Calculated properties

HSE06-D3(BJ)//r²SCAN+rVV10 gives the etch step (*O)2SiF2 + HF(g) + NH3(g) → (*O)SiF3 + *OH + NH3(g) (HF breaking the Si-O back bond, with NH3 as the proton's relay; once the site has reacted with 1 HF) on α-SiO2 (quartz) (10-10) with 7.6 vicinal Si–OH per nm² (simulation cell of 1.31 nm²) (remark: r2SCAN+rVV10 missed its lab check on barriers; a better way to the gas may need less; a lower path may exist; a proton is already shared or passed in the adsorbed state) an overall activation barrier including desorption (largest uphill energy difference from any state to a later one) of 1.65 eV. HSE06 hybrid DFT predicts that substitutional aluminum on the hafnium site adjacent to substitutional aluminum on the hafnium site in baddeleyite-type HfO2 (net magnetization 1 μB (q = -1), 0 μB (q = -2), metastable geometry for q = -2) (remark: one charge is never the lowest (negative U); one vibration describes it poorly; such values missed their lab check) has a ħω_eff, charge state q = -1, along the -1/-2 configuration coordinate of 36 meV, a dimensionless Huang–Rhys coupling constant S for the defect relaxing in charge state -2 from its charge -1 geometry of 40, a ħω_eff, charge state q = -2, along the -1/-2 configuration coordinate of 45 meV and a spectral width of the emission at T = 0 K (e⁻ capture, initial q = -1) of 0.51 eV. DFT-LDA predicts that perovskite SrHfO3 with 1 In and 1 Ta both substituting for Hf per 8 formula units (lowest-energy configuration found, zero stress, space group P-1, pseudocubic axes with a ≤ b ≤ c) (remark: the same calculation in r2SCAN+rVV10 missed its lab check) has a frequency of the soft mode polarized along a of 131 cm^-1, a soft-mode frequency along the b axis of 143 cm^-1, a frequency of the soft mode polarized along c of 211 cm^-1, a relative weight of the soft mode in the phonon part of the permittivity (E ∥ a) of 0.20, a soft-mode dielectric strength normalised to the sum over all polar phonons (E ∥ b) of 0.09 and a soft-mode dielectric strength normalised to the sum over all polar phonons (E ∥ c) of 0.12. r²SCAN with half a core hole gives an O atom (neighbours Ga at 1.90 Å (which has 5 O), Ga at 1.98 Å (6 O), In at 2.25 Å (6 O), In at 2.29 Å (6 O)) in amorphous InGaO_x (In/Ga = 2/1) (defect-free, melt-quenched sample 2, broadened by 1 eV, energy scale aligned to the experimental peak of ZnO) (remark: not checked against measurements; a learned potential made the glass) an O K-edge absorption intensity at the top of peak 1 of 2 (as a cross section) of 1.13 Mb and an O K-edge XANES peak height (absolute cross section, 2nd of 2 peaks) of 1.08 Mb. PBE0-D3(BJ)/SMD//B3LYP-D4 with no outer waters gives the aqueous-phase reaction of [Ru(C2H3O2)2(H2O)4]⁺ with C2H3O2⁻ giving [Ru(C2H3O2)3(H2O)3] + H2O (ligand, in any protonation state: acetate) (remark: the same calculation in ωB97M-V/SMD missed its lab check; the method's mean absolute error on like measurements is 10.0 log units) a common logarithm of the equilibrium binding constant at 25 °C of 11.5. r²SCAN with half a core hole predicts that an O atom (of a hydroxyl; neighbours Ga at 1.97 Å (which has 4 O), In at 2.14 Å (5 O), Zn at 2.47 Å (4 O); H at 0.981 Å; 0.98 Å from the defect) at interstitial H (charge +1; as a hydroxyl; nearest metals Ga at 2.4 Å, In at 2.7 Å, Zn at 2.9 Å, In at 2.9 Å and Zn at 3.2 Å) in underdense amorphous InGaZnO4 of density 4.75 g/cm³ (broadened by 1 eV, energy scale aligned to the experimental peak of ZnO) (remark: not checked against measurements; a learned potential made the glass) has an O K-edge XAS cross section at the maximum of the sole peak of 1.91 Mb. PBEsol on r²SCAN+rVV10 geometries predicts that a short-circuited Mo(110)/Hf0.5Zr0.5O2(001)/Mo(110) capacitor with a polar Pca2_1 film (8 cation planes thick, ordered alloy, bcc Mo strained to fit the film, abrupt single-domain model, polarization relative to cubic fluorite, W replacing the metal in the top electrode's first plane) (remark: not checked against measurements) has a ΔΦBn (mean of top and bottom interfaces, up minus down polarization) of 0.20 eV and an energy of the up-polarized state relative to the down-polarized state of -0.20 J/m². r²SCAN ΔSCF on r²SCAN+rVV10 geometries predicts that a surface O atom (bonded to 3 Ti; 0.1 Å below the adsorbate-free surface's top heavy atom) beside reacted CF2 (turned into CHF2 (with H from the slab, on O)) on (111)-oriented TiN with O on every N site of the next growth layer and H attached to one of every three such O atoms (adsorbate coverage of 1.08 per nm²) (remark: its lab check passed, but had no case like this; an idealized termination; other products may be lower) has an EB(O 1s) (EF = 0, calibrated to one experimental line) of 530.15 eV.